Within r2SCAN+rVV10 on rescaled r2SCAN geometries, I bound to the Ti vacancy in titanium monocarbide (Fm-3m) (iodine absorbed from gaseous I2 at a site bordered by 6 C, counting the cost of creating the vacancy by moving one Ti to its elemental phase) (remark: not checked against measurements) is found to have a solution energy (without zero-point energy) of 10.08 eV and a solution energy (with zero-point energy from r2SCAN) of 10.10 eV.
Within r2SCAN, the point defect Pd_C in molybdenum monocarbide (P-6m2) (remark: not checked against measurements) is found to have a solution energy (against bulk Pd and diamond) of 6.90 eV.
The point defect Ti_Al in wurtzite aluminum nitride (P6_3mc) (total spin moment of 0 μB in the +1 charge state and 1 μB in the 0 charge state) was studied in HISS (remark: such values missed their lab check), where its vertical emission energy if radiative (electron capture at charge +1) equals 1.98 eV, its vertical photoionization energy (electron release from charge 0) equals 3.90 eV, its vertical emission energy if radiative (hole capture at charge 0) equals 2.72 eV and its vertical photoionization energy (hole release from charge +1) equals 4.64 eV.
initially bare α-quartz SiO2(0001), closed by siloxane bridges, after replacing 1.4 O per nm² by S (periodic surface cell, 1.44 nm² in area) was studied in r2SCAN+rVV10 (remark: from a provisional projection), where its mean ICOHP of the intact back bonds to O before the modification (surface Si bonded to 1 S of the added atoms) equals -9.06 eV and its mean ICOHP of the intact back bonds to O after the modification (surface Si bonded to 1 S of the added atoms) equals -8.75 eV.
Within HSE06 ΔSCF on r2SCAN+rVV10 geometries, a C atom (in C5H7O2; bonded to 3 H and C; one of 2 alike) of reacted acetylacetone (enol) (split into C5H7O2 (on Hf) and H (on O)) on HfO2 (amorphous, bare surface) (areal coverage of 0.84 per square nanometer) (remark: its lab check passed, but had no case like this; one small patch, and a learned potential made the glass; other products may be lower) is found to have a core-level C 1s binding energy (from the vacuum level of the adsorbate-free surface, calibrated to one measured line) of 291.08 eV.
Within r2SCAN molecular dynamics, the recoil ejection of O from the surface of monoclinic ZrO2(001), bare and reconstructed (single trajectory, topmost O bonded to 2 Zr atoms of the slab and given 10.22 eV of kinetic energy along the outward normal, 1.07 nm² supercell, T = 0 K) is found to have a magnetic moment within the O's atomic spheres (at 67.15 fs) of 1.36 μB and a magnetic moment within the O's atomic spheres (at 84.96 fs) of 1.37 μB.
The reaction SiH2Cl* → SiH2* + Cl* (further dissociation; following SiH2Cl2 → SiH2Cl* + Cl*; the grafted Si is bonded to three Ta of the surface) on bare Ta(110) (1.23 nm² cell) was studied in r2SCAN+rVV10 (remark: not checked against measurements; its electronic state is in doubt), where its activation barrier equals 0.42 eV.
A Zn atom (bonded to 4 O; 3.90 Å from the defect) (the higher in shift of 2 such) at an O vacancy with one H 3.5 Å away (charge -1; as H on metal; the missing O was bonded to 1 In and 3 Zn; the metals nearest to the vacant site are Zn at 1.5 Å, Zn at 2.0 Å, Zn at 2.1 Å, In at 2.1 Å and In at 3.5 Å) in amorphous indium zinc oxide with an atomic In:Zn ratio of 1:3 was studied in r2SCAN (remark: not checked against measurements; a learned potential made the glass; it may ionize in a larger cell; metals trap two of the electrons, and in HSE06 such forms are almost never as stable as charge +1; without the cell's charged background, about 0.2 eV higher per unit of positive charge; with the core hole its sign may differ), where its initial-state Zn 1s binding-energy shift (relative to its element's mean in the defect-free film) equals 0.23 eV and its initial-state Zn 1s binding-energy shift (relative to the same atom without the defect) equals -0.09 eV.
An O atom (bonded to 1 Ga and 2 Zn; 3.14 Å from the defect) at an O vacancy holding one H (charge +1; as H on metal; the missing O was bonded to 1 Ga and 3 Zn; nearest metals Ga at 1.8 Å, Zn at 2.0 Å, Zn at 2.3 Å, Zn at 2.8 Å and Ga at 3.4 Å) in a-InGaZnO (In:Ga:Zn = 1:3:6) was studied in HSE06 on r2SCAN geometries (remark: such values missed their lab check; a learned potential made the glass), where its quadrupole coupling C_Q of ¹⁷O equals 5.48 MHz.
a bilayer of boron phosphide on WSSe (Se-W-S from the bottom) in AbA Bc stacking (atomic planes listed from the bottom, A/B/C for anions, layers strained to share one in-plane unit cell) was studied in rev-vdW-DF2 in Quantum ESPRESSO on VASP's geometries (remark: not checked against measurements; a Janus layer's step is sensitive to this code's pseudopotentials), where its electrostatic potential step (vacuum above minus below) equals -475.9 mV.
Within PBEsol ΔSCF on r2SCAN+rVV10 geometries, a Si atom (bonded to 3 C and Cl) of intact adsorbed SiMe3Cl on clean (110) surface of InP (areal coverage of 0.68 per square nanometer) (remark: its lab check passed, but had no case like this) is found to have a core-level Si 2p3/2 binding energy (from the vacuum level of the adsorbate-free surface, calibrated to one measured line) of 106.54 eV.
the gas-phase protolysis NbClF4 + HCl → NbCl2F3 + HF was studied in ωB97M-V//ωB97X-D3(BJ), where its Eckart tunneling factor at the highest transition state (100 °C) equals 1, its Eckart tunneling factor at the highest transition state (200 °C) equals 1, its Eckart tunneling factor at the highest transition state (300 °C) equals 1 and its Eckart tunneling factor at the highest transition state (400 °C) equals 1.
A Zn atom (bonded to 4 O at 1.92 to 2.00 Å) (the 3rd highest in coupling of 3 such) in amorphous indium zinc oxide with an atomic In:Zn ratio of 1:5 (quenched structure 6, no defects) was studied in LAK on r2SCAN geometries (remark: such values missed their lab check; a learned potential made the glass), where its quadrupole coupling C_Q of ⁶⁷Zn equals -15.3 MHz.
Within DD-r2SCAN, Sb_Ge-P_Ge in alpha-germanium (total spin moment of 1 μB in the +1 charge state and 0 μB in the 0 charge state) (remark: one charge is never the lowest (negative U); it has rearranged away from the named sites; the pair isn't bound at some charges) is found to have a mass-weighted displacement ΔQ between the charge states (+1/0) of 5.86 amu^½ Å and a largest displacement of an atom between the charge states (+1/0) of 0.85 Å.
Within r2SCAN, an In atom (bonded to 5 O; 2.98 Å from the defect) at interstitial H (charge -1; as H on metal; nearest metals Zn at 1.6 Å, In at 2.1 Å, In at 2.6 Å, In at 3.0 Å and In at 3.4 Å) in a-InGaZnO (In:Ga:Zn = 2:1:2) (remark: not checked against measurements; a learned potential made the glass; usually not the lowest form at this charge; without the cell's charged background, about 0.2 eV higher per unit of positive charge; with the core hole its sign may differ) is found to have an initial-state In 1s binding-energy shift (relative to its element's mean in the defect-free film) of 0.02 eV and an initial-state In 1s binding-energy shift (relative to the same atom without the defect) of -0.02 eV.
Within binary-encounter-Bethe (BEB) theory on G0W0 levels//ωB97X-D3(BJ), gaseous TiCl2(OH)2 (name: dichlorodihydroxotitanium) (remark: not checked against measurements) is found to have an electron-impact ionization rate coefficient (Maxwellian electrons, kT = 2 eV) of 2.3e-16 m³/s, an electron-impact ionization rate coefficient (Maxwellian electrons, kT = 3 eV) of 2.3e-15 m³/s, an electron-impact ionization rate coefficient (Maxwellian electrons, kT = 5 eV) of 1.7e-14 m³/s and an electron-impact ionization rate coefficient (Maxwellian electrons, kT = 10 eV) of 9.5e-14 m³/s.
gaseous AsMe2(OtBu) (name: (tert-butoxy)dimethylarsine) was studied in ωB97M-V//ωB97X-D3(BJ), where its As 4p share of the orbital emptied by vertical ionization equals 44 %, its O 2p share of the orbital emptied by vertical ionization equals 19 %, its C 2p share of the orbital emptied by vertical ionization equals 15 %, its As 4s share of the orbital emptied by vertical ionization equals 12 %, its H 1s share of the orbital emptied by vertical ionization equals 6 % and its root-mean-square radius of the orbital emptied by vertical ionization equals 1.9 Å.
the reaction Co(iPr-dad)2* → Co(CH3CH(CH3)NCHCNCH(CH3)CH3)(iPr-dad)* + H* on Co/Si-terminated CoSi(100) precovered with 10.2 H per nm² (1.56 nm² cell, iPr-dad: 1,4-diisopropyl-1,4-diazabutadiene) was studied in rev-vdW-DF2 (remark: this method missed its lab check on clean surfaces' barriers), where its activation barrier from the adsorbed reactant equals 1.55 eV.
Sn at the (11-22)[1-100] symmetric tilt boundary in hexagonal close-packed Ru (solute coverage 1.06 atoms/nm²) was studied in RPBE (remark: the same calculation in r2SCAN missed its lab check), where its segregation energy from its most stable site in bulk Ru (negative if bound) (most stable site) equals -0.53 eV.
Within rev-vdW-DF2, the reaction NiCl2* + SiI3* → NiCl* + SiClI3* on Ni/Si-terminated NiSi(010) (axes b < a < c) (remark: this method missed its lab check; an adsorbate has partly split; a reactant or product has no intact minimum; further bonds break past the saddle) is found to have an activation barrier from the separately adsorbed reactants of 0.27 eV.
Within RPBE on r2SCAN+rVV10 geometries, a shorted capacitor of tetragonal (P4mm) PbTiO3 (001) between SrO-ended SrRuO3(001) electrodes (17 cation planes thick, ending in TiO2, cubic perovskite SrRuO3 strained to fit the film, abrupt single-domain model, with Nb in place of all the outermost cations at its top interface, polarized away from the top interface) (remark: not checked against measurements; sensitive to the k-mesh; carriers spilled into the film in r2SCAN+rVV10, so barriers and fields reflect a pinned band edge, not the interface) is found to have an out-of-plane electric field in the film (negative if it opposes the polarization) of -1.6 MV/cm.
Within HSE06, the point defect Pd_Zn in wurtzite zinc(II) oxide (P6_3mc) (global-minimum configuration found for each charge state) (remark: not checked against measurements) is found to have a relaxation volume (charge +1, Fermi level at the valence band top) of 6.9 Å³, a relaxation volume (charge +1, Fermi level at the conduction band bottom) of 9.5 Å³, a slope of the formation energy with tensile biaxial strain in the (001) plane (charge +1, Fermi level at the valence band top) of -85 meV/% and a slope of the formation energy with tensile strain under uniaxial stress along [100] (charge +1, Fermi level at the valence band top) of -24 meV/%.
Within rev-vdW-DF2, a bilayer of GaSe-type Ga2SSe (S-Ga-Ga-Se from the bottom) in AbbA BccB stacking (atomic planes listed from the bottom, A/B/C for anions and a/b/c for cations) (remark: not checked against measurements) is found to have a valence band maximum relative to the vacuum above of -5.646 eV and a conduction band minimum relative to the vacuum above of -4.060 eV.
Within G0W0@ωB97X-D3(BJ)//ωB97X-D3(BJ), gaseous SiF2(SMe) (name: difluoro(methanethiolato)silicon) (remark: not checked against measurements) is found to have a binding energy of occupied level 7 (counted from the highest, with levels of like energy grouped) of 15.4 eV, a binding energy of occupied level 8 (counted from the highest, with levels of like energy grouped) of 15.6 eV, a binding energy of occupied level 9 (counted from the highest, with levels of like energy grouped) of 15.7 eV, a binding energy of occupied level 10 (counted from the highest, with levels of like energy grouped) of 15.7 eV, a binding energy of occupied level 11 (counted from the highest, with levels of like energy grouped) of 15.9 eV and a binding energy of occupied level 12 (counted from the highest, with levels of like energy grouped) of 15.9 eV.